Simulation summary

We ran r2SCAN+rVV10 on triclinic TlPdH2F8 (P-1) and found that its dNN(H–F) is 1.06 angstrom, its dNN(Pd–F) is 1.97 angstrom and its dNN(Tl–F) is 2.15 angstrom.

We ran r2SCAN+U on triclinic Cs2SrPu3O12 (P-1) and found that its dNN(Pu–O) is 1.78 angstrom, its dNN(Sr–O) is 2.67 angstrom and its dNN(Cs–O) is 2.93 angstrom.

We ran r2SCAN+rVV10 on AsTe2 (Pnma) and found that its dNN(As–Te) is 2.60 angstrom.

When monoclinic Nb4Cr2Al3C3 (C2/c) is calculated with DFT (r2SCAN), the dNN(Cr–C) is 2.06 angstrom, the dNN(Nb–C) is 2.14 angstrom and the dNN(Cr–Al) is 2.74 angstrom.

When Zr2Co5B4 (Fmmm) is calculated with DFT (r2SCAN), the dNN(Co–B) is 1.94 angstrom and the dNN(Zr–B) is 2.64 angstrom.

We ran DFT (r2SCAN) on cubic KBaIrH6 (F-43m) and found that its dNN(Ir–H) is 1.68 angstrom, its dNN(Ba–H) is 2.85 angstrom and its dNN(K–H) is 2.85 angstrom.

We ran DFT (r2SCAN) on Sc6Fe2Al (Immm) and found that its NN Fe–Fe separation is 2.17 angstrom, its dNN(Sc–Fe) is 2.63 angstrom and its dNN(Sc–Al) is 2.88 angstrom.

We ran DFT (r2SCAN) on hexagonal ZrZn3 (P63/mmc) and found that its NN Zn–Zn separation is 2.68 angstrom and its dNN(Zr–Zn) is 2.81 angstrom.

When La2Cu15Ag2 (R-3m) is calculated with DFT (r2SCAN), the NN Cu–Cu separation is 2.49 angstrom, the NN Ag–Ag separation is 2.61 angstrom and the dNN(La–Cu) is 3.09 angstrom.

We ran r2SCAN+rVV10 on triclinic Li2PbNpBr8 (P-1) and found that its dNN(Li–Br) is 2.49 angstrom, its dNN(Np–Br) is 2.73 angstrom and its dNN(Pb–Br) is 2.97 angstrom.

We ran r2SCAN+rVV10 on K3La3HfTe8 (R-3m) and found that its dNN(Hf–Te) is 2.94 angstrom, its dNN(La–Te) is 3.21 angstrom and its dNN(K–Te) is 3.48 angstrom.

When rhombohedral Cs4NaCe3Te8 (R-3m) is calculated with r2SCAN+rVV10, the dNN(Ce–Te) is 3.11 angstrom, the dNN(Na–Te) is 3.25 angstrom and the dNN(Cs–Te) is 3.74 angstrom.